Compound & Symmetry & Functional & Result \\
\hline
B8 Ta3 Ti1 & P6/mmm & DFT (r2SCAN) & shear modulus 228 GPa; Young's modulus E 546 GPa \\
Co1 Te1 Ti1 & F-43m & DFT (r2SCAN) & D_calc 7.65 g/cc; energy relative to competing phases 215 meV/atom; cohesive energy per atom 4.25 eV atom⁻¹; N(E_F) 1.15 per eV per atom \\